Calculations on (1,5-cyclooctadiene)dimethylplatinum adsorbed on hydroxylated α-Al2O3(0001), with 15.3 bridging OH per nm² (adsorbed without dissociation, 0.73/nm²) with r2SCAN+rVV10 (remark: not checked against measurements) yield an electronic adsorption energy ΔE$_{ads}$, exothermic negative of -0.90 eV. Calculations on CHF$_{3}$ on Si(110) whose top Si atoms each carry one H (adsorbed without dissociation, 0.80/nm²) with RPBE-D3//r2SCAN+rVV10 (remark: not checked against measurements) yield an electronic adsorption energy ΔE$_{ads}$, exothermic negative of -0.12 eV. With rev-vdW-DF2, we obtain for ScCl$_{3}$ adsorbed on the mixed aluminum/scandium-terminated (111) face of Al$_{3}$Sc already covered with 10.3 hydrogen atoms per square nanometer (simulation cell of 1.16 nm² in the surface plane) (remark: this method missed its lab check on clean surfaces) an adsorbate binding energy (negative = attractive) of -2.43 eV and a ΔΔE_ads vs. clean surface (positive = weaker binding) of 0.55 eV. With RPBE-D3//r2SCAN+rVV10, we obtain for (allyl)(cyclopentadienyl)palladium adsorbed on α-cristobalite SiO2(101) with 4.9 single silanols per nm² (adsorbed without dissociation, 0.61/nm²) (remark: the same calculation in r2SCAN+rVV10 missed its lab check) an electronic adsorption energy ΔE$_{ads}$, exothermic negative of -0.73 eV. With ωB97M-V//r2SCAN+rVV10, we obtain for atomic H adsorbed on Ge(111), with one H on each top Ge atom (coverage 0.80 per nm²) (remark: not checked against measurements; at best metastable, as a reacted form is lower in r2SCAN+rVV10; a bond of the surface opens) an electronic adsorption energy ΔE$_{ads}$, exothermic negative of -0.79 eV and an E(adsorbate/surface) − E(surface) − ½E(H$_{2}$) of 1.56 eV. Calculations on adsorbed C$_{2}$H$_{2}$ on a fluorinated monoclinic HfO$_{2}$ ($\bar{1}$11) surface carrying 18.3 F atoms per nm² (adsorbed without dissociation, 0.76/nm²) with r2SCAN+rVV10 (remark: not checked against measurements; the surface is metastable, as it has a lower form) yield an electronic adsorption energy ΔE$_{ads}$, exothermic negative of -0.39 eV. With rev-vdW-DF2//r2SCAN+rVV10, we obtain for GeH$_{4}$/fluorinated w-ZnO(10$\bar{1}$0) (11.9 F nm⁻²) (adsorbed without dissociation, 0.75/nm²) (remark: not checked against measurements; the surface is metastable, as it has a lower form) an electronic adsorption energy ΔE$_{ads}$, exothermic negative of -0.24 eV. With RPA+rSE@PBEsol//r2SCAN+rVV10, we obtain for SiH$_{2}$Cl$_{2}$ bound to hydroxylated monoclinic ZrO$_{2}$($\bar{1}$11), areal density of bridging OH 4.5/nm² (adsorbed without dissociation, 0.75/nm²) (remark: not checked against measurements; at best metastable, as a reacted form is lower in r2SCAN+rVV10; a bond of the surface opens) an electronic adsorption energy ΔE$_{ads}$, exothermic negative of -1.59 eV. Calculations on TiN(111) with 1 ML NH on the next N sites and adsorbed GaCl$_{3}$ (adsorbed without dissociation, 1.08/nm²) with rev-vdW-DF2 (remark: not checked against measurements; an idealized termination; counts from the monomer, though the vapour can be largely dimers) yield an electronic adsorption energy ΔE$_{ads}$, exothermic negative of -1.56 eV. With rev-vdW-DF2, we obtain for H$_{2}$ adsorbed on the Co(0001) surface (remark: this method missed its lab check) an adsorbate binding energy (negative = attractive) of -0.29 eV. Calculations on CO on O-precovered Ir(111) (9.7 O/nm²) (simulation cell of 1.03 nm² in the surface plane) with r2SCAN+rVV10//rev-vdW-DF2 (remark: the same calculation in rev-vdW-DF2 missed its lab check on clean surfaces; the layer rearranges into a higher form than its reference, and a lower one may exist; the search may have missed a lower arrangement of the layer) yield an adsorbate binding energy (negative = attractive) of -1.78 eV and a ΔΔE_ads vs. clean surface (positive = weaker binding) of 0.65 eV. Calculations on Rh(acac)3 adsorbed on Si-terminated MnP-type RhSi(011) (axes b < a < c) (acac: acetylacetonate) with optB88-vdW//rev-vdW-DF2 (remark: the same calculation in rev-vdW-DF2 missed its lab check) yield an adsorbate binding energy (negative = attractive) of -1.85 eV and a ΔE$_{form}$ (ref. Rh(s), CH$_{4}$(g), H$_{2}$O(g), H$_{2}$(g)) of 14.28 eV. Calculations on ZnMe2 adsorbed on hydroxylated anatase TiO2(001), with 4.7 terminal OH per nm² (adsorbed without dissociation, 0.78/nm²) with ωB97M-V//r2SCAN+rVV10 (remark: not checked against measurements; the real surface's reconstruction is left out) yield an electronic adsorption energy ΔE$_{ads}$, exothermic negative of -0.56 eV. Calculations on Zn(C$_{2}$H$_{5}$)F adsorbed on the W(110) surface with RPBE//rev-vdW-DF2 (remark: the same calculation in rev-vdW-DF2 missed its lab check; an adsorbate has partly split) yield an adsorbate binding energy (negative = attractive) of -1.36 eV and a ΔE$_{form}$ (ref. Zn(s), CH$_{4}$(g), HF(g), H$_{2}$(g)) of 0.30 eV. With HSE06-D3//r2SCAN+rVV10, we obtain for SiH2Cl2 adsorbed on bare In0.5Ga0.5As(110) (coverage 0.69 per nm², intact) (remark: the same calculation in r2SCAN+rVV10 missed its lab check; the alloy is an ordered stand-in; at best metastable, as a reacted form is lower in r2SCAN+rVV10) an electronic adsorption energy ΔE$_{ads}$, exothermic negative of -0.75 eV. Calculations on the CF$_{2}$–graphene adsorption complex (freestanding sheet) (adsorbed without dissociation, 0.77/nm²) with RPBE-D3//r2SCAN+rVV10 (remark: not checked against measurements) yield an electronic adsorption energy ΔE$_{ads}$, exothermic negative of -0.13 eV. Calculations on SiBr3I adsorbed on Si-terminated ZrSi2(021) (axes c < a < b) with optB88-vdW//rev-vdW-DF2 (remark: the same calculation in rev-vdW-DF2 missed its lab check) yield an adsorbate binding energy (negative = attractive) of -0.86 eV and a formation energy with HBr(g), SiH$_{4}$(g), HI(g) and H$_{2}$(g) as reference species of -3.85 eV. With RPBE-D3//r2SCAN+rVV10, we obtain for iPrOH adsorbed on β-Si3N4(0001) with 6.0 NH2 and 6.0 NH per nm² (adsorbed without dissociation, 0.67/nm²) (remark: not checked against measurements) an electronic adsorption energy ΔE$_{ads}$, exothermic negative of -0.60 eV. Calculations on clean Cu2O(111) with adsorbed AlCl3 (coverage 0.81 per nm², intact) with RPA@PBEsol//r2SCAN+rVV10 (remark: not checked against measurements; distant slab atoms move, so it may depend on the cell's size; counts from the monomer, though the vapour can be largely dimers; the surface is metastable, as it has a lower form) yield an electronic adsorption energy ΔE$_{ads}$, exothermic negative of -3.37 eV. Calculations on O2 adsorbed on Ru(0001) precovered with 0.6 cymene per nm² (1.59 nm² cell, cymene: p-cymene) with optB88-vdW//rev-vdW-DF2 (remark: the same calculation in rev-vdW-DF2 missed its lab check on clean surfaces; an adsorbed state may be short-lived) yield an adsorbate binding energy (negative = attractive) of -2.26 eV. Calculations on Rh(111) with adsorbed CH$_{2}$ and no other surface species or termination layer (adsorbed without dissociation, 1.01/nm²) with r2SCAN+rVV10 (remark: this method missed its lab check; at best metastable, as a reacted form is lower in r2SCAN+rVV10) yield an electronic adsorption energy ΔE$_{ads}$, exothermic negative of -4.32 eV. Calculations on Al(CH3)2F adsorbed on Al-terminated RuAl(100) precovered with 13.0 F per nm² (1.07 nm² cell) with rev-vdW-DF2 (remark: this method missed its lab check on clean surfaces; the layer rearranges into a higher form than its reference, and a lower one may exist; an adsorbed state may be short-lived) yield an adsorbate binding energy (negative = attractive) of 0.35 eV and a ΔΔE_ads vs. clean surface (positive = weaker binding) of 2.26 eV. With RPBE//rev-vdW-DF2, we obtain for HI on Al/Ni-terminated NiAl(110) (remark: the same calculation in rev-vdW-DF2 missed its lab check; some starts fell apart, so it may be short-lived) an adsorbate binding energy (negative = attractive) of 0.03 eV. Calculations on the CO$_{2}$/amorphous InGaZnO$_{4}$ adsorption system with a bare substrate (adsorbed without dissociation, 0.86/nm²) with rev-vdW-DF2//r2SCAN+rVV10 (remark: not checked against measurements; one small patch, and a learned potential made the glass; a bond of the surface opens) yield an electronic adsorption energy ΔE$_{ads}$, exothermic negative of -0.89 eV. Calculations on MoO$_{2}$Cl$_{2}$ on 4H-polytype SiC(0001) whose top Si atoms each carry one OH (adsorbed without dissociation, 1.02/nm²) with r2SCAN+rVV10 (remark: not checked against measurements; an idealized termination) yield an electronic adsorption energy ΔE$_{ads}$, exothermic negative of -0.45 eV. With RPBE-D3//r2SCAN+rVV10, we obtain for Ta(NtBu)(NEt2)3 adsorbed on a free monolayer of MoS2 (adsorbed without dissociation, 0.72/nm²) (remark: not checked against measurements) an electronic adsorption energy ΔE$_{ads}$, exothermic negative of -1.13 eV. With r2SCAN+rVV10//rev-vdW-DF2, we obtain for surface-bound CH$_{3}$NCH$_{2}$ on (210)-oriented TiSi (silicon termination, axial lengths b < c < a) (remark: the same calculation in rev-vdW-DF2 missed its lab check) an adsorbate binding energy (negative = attractive) of -1.78 eV and a formation energy referenced to gas-phase CH$_{4}$, NH$_{3}$ and H$_{2}$ of 1.71 eV. Calculations on Zr(NEtMe)4 adsorbed on Si0.5Ge0.5(100)-(2×1), with one Cl on each dimer atom (coverage 0.41 per nm², intact) with HSE06-D3//r2SCAN+rVV10 (remark: not checked against measurements; the gap nearly closes, so it's sensitive to the cell and method; one random arrangement of the alloy) yield an electronic adsorption energy ΔE$_{ads}$, exothermic negative of -0.74 eV. Calculations on PF3 adsorbed on Mo(110) precovered with 3.4 I per nm² (1.75 nm² cell) with RPBE//rev-vdW-DF2 (remark: the same calculation in rev-vdW-DF2 missed its lab check on clean surfaces) yield an adsorbate binding energy (negative = attractive) of -0.97 eV.